Calculated properties

C54 TiSi2 [Fddd]; r²SCAN, harmonic; r2SCAN-calculated lowest optical vibrational frequency at Γ (minus sign for imaginary modes) 197 cm^-1; max. phonon frequency at q = 0 (r2SCAN, without NAC) 442 cm^-1; r2SCAN minimum phonon frequency ω_min over cell-doubling modes (< 0 if imaginary) 125 cm^-1; frequency of the most unstable phonon mode from r2SCAN (negative, or 0 if all modes are stable) 0 cm^-1; highest frequency in the r²SCAN phonon dispersion 442 cm^-1; r²SCAN mean phonon frequency 281 cm^-1
Mn2FeB2 [P4/mbm]; r²SCAN, harmonic; r2SCAN-calculated lowest optical vibrational frequency at Γ (minus sign for imaginary modes) 217 cm^-1; max. phonon frequency at q = 0 (r2SCAN, without NAC) 704 cm^-1; r2SCAN minimum phonon frequency ω_min over cell-doubling modes (< 0 if imaginary) 143 cm^-1; frequency of the most unstable phonon mode from r2SCAN (negative, or 0 if all modes are stable) 0 cm^-1; highest frequency in the r²SCAN phonon dispersion 704 cm^-1; r²SCAN mean phonon frequency 368 cm^-1
Mg2AgCd8 [P4/mmm]; r²SCAN, harmonic; r2SCAN-calculated lowest optical vibrational frequency at Γ (minus sign for imaginary modes) 34 cm^-1; max. phonon frequency at q = 0 (r2SCAN, without NAC) 189 cm^-1; r2SCAN minimum phonon frequency ω_min over cell-doubling modes (< 0 if imaginary) -32 cm^-1; frequency of the most unstable phonon mode from r2SCAN (negative, or 0 if all modes are stable) -32 cm^-1; highest frequency in the r²SCAN phonon dispersion 201 cm^-1
Ga4As3P [P-43m]; r²SCAN+rVV10, harmonic; r2SCAN-calculated lowest optical vibrational frequency at Γ (minus sign for imaginary modes) 83 cm^-1; max. phonon frequency at q = 0 (r2SCAN, without NAC) 346 cm^-1; r2SCAN minimum phonon frequency ω_min over cell-doubling modes (< 0 if imaginary) 64 cm^-1; frequency of the most unstable phonon mode from r2SCAN (negative, or 0 if all modes are stable) 0 cm^-1; highest frequency in the r²SCAN phonon dispersion 361 cm^-1; r²SCAN mean phonon frequency 200 cm^-1
ThMoSi2 [Pnma]; r²SCAN, harmonic; r2SCAN-calculated lowest optical vibrational frequency at Γ (minus sign for imaginary modes) 81 cm^-1; max. phonon frequency at q = 0 (r2SCAN, without NAC) 399 cm^-1; r2SCAN minimum phonon frequency ω_min over cell-doubling modes (< 0 if imaginary) 51 cm^-1; frequency of the most unstable phonon mode from r2SCAN (negative, or 0 if all modes are stable) 0 cm^-1; highest frequency in the r²SCAN phonon dispersion 418 cm^-1; r²SCAN mean phonon frequency 222 cm^-1
C15b GdMgNi4; r²SCAN, harmonic; r2SCAN-calculated lowest optical vibrational frequency at Γ (minus sign for imaginary modes) 136 cm^-1; max. phonon frequency at q = 0 (r2SCAN, without NAC) 293 cm^-1; r2SCAN minimum phonon frequency ω_min over cell-doubling modes (< 0 if imaginary) 80 cm^-1; frequency of the most unstable phonon mode from r2SCAN (negative, or 0 if all modes are stable) 0 cm^-1; highest frequency in the r²SCAN phonon dispersion 293 cm^-1; r²SCAN mean phonon frequency 178 cm^-1
Ti2Cu [I4/mmm]; r²SCAN, harmonic; r2SCAN-calculated lowest optical vibrational frequency at Γ (minus sign for imaginary modes) 165 cm^-1; max. phonon frequency at q = 0 (r2SCAN, without NAC) 298 cm^-1; r2SCAN minimum phonon frequency ω_min over cell-doubling modes (< 0 if imaginary) 61 cm^-1; frequency of the most unstable phonon mode from r2SCAN (negative, or 0 if all modes are stable) 0 cm^-1; highest frequency in the r²SCAN phonon dispersion 305 cm^-1; r²SCAN mean phonon frequency 190 cm^-1
Y2CTe [P63/mmc]; r²SCAN, harmonic; r2SCAN-calculated lowest optical vibrational frequency at Γ (minus sign for imaginary modes) 67 cm^-1; max. phonon frequency at q = 0 (r2SCAN, without NAC) 486 cm^-1; r2SCAN minimum phonon frequency ω_min over cell-doubling modes (< 0 if imaginary) 39 cm^-1; frequency of the most unstable phonon mode from r2SCAN (negative, or 0 if all modes are stable) 0 cm^-1; highest frequency in the r²SCAN phonon dispersion 486 cm^-1; r²SCAN mean phonon frequency 190 cm^-1
MgZrN2 [I41/amd]; r²SCAN, harmonic; r2SCAN-calculated lowest optical vibrational frequency at Γ (minus sign for imaginary modes) 175 cm^-1; max. phonon frequency at q = 0 (r2SCAN, without NAC) 557 cm^-1; r2SCAN minimum phonon frequency ω_min over cell-doubling modes (< 0 if imaginary) 104 cm^-1; frequency of the most unstable phonon mode from r2SCAN (negative, or 0 if all modes are stable) 0 cm^-1; highest frequency in the r²SCAN phonon dispersion 731 cm^-1; r²SCAN mean phonon frequency 366 cm^-1
Hg2CdS3 [Cc]; r²SCAN+rVV10, harmonic; r2SCAN-calculated lowest optical vibrational frequency at Γ (minus sign for imaginary modes) 19 cm^-1; max. phonon frequency at q = 0 (r2SCAN, without NAC) 296 cm^-1; r2SCAN minimum phonon frequency ω_min over cell-doubling modes (< 0 if imaginary) 18 cm^-1; frequency of the most unstable phonon mode from r2SCAN (negative, or 0 if all modes are stable) 0 cm^-1; highest frequency in the r²SCAN phonon dispersion 296 cm^-1; r²SCAN mean phonon frequency 157 cm^-1
ScPd3Sn [Cmcm]; r²SCAN, harmonic; r2SCAN-calculated lowest optical vibrational frequency at Γ (minus sign for imaginary modes) -25 cm^-1; max. phonon frequency at q = 0 (r2SCAN, without NAC) 222 cm^-1; r2SCAN minimum phonon frequency ω_min over cell-doubling modes (< 0 if imaginary) -26 cm^-1; frequency of the most unstable phonon mode from r2SCAN (negative, or 0 if all modes are stable) -26 cm^-1; highest frequency in the r²SCAN phonon dispersion 233 cm^-1
Heusler Co2FeGe; r²SCAN, harmonic; r2SCAN-calculated lowest optical vibrational frequency at Γ (minus sign for imaginary modes) 214 cm^-1; max. phonon frequency at q = 0 (r2SCAN, without NAC) 252 cm^-1; r2SCAN minimum phonon frequency ω_min over cell-doubling modes (< 0 if imaginary) 142 cm^-1; frequency of the most unstable phonon mode from r2SCAN (negative, or 0 if all modes are stable) 0 cm^-1; highest frequency in the r²SCAN phonon dispersion 291 cm^-1; r²SCAN mean phonon frequency 211 cm^-1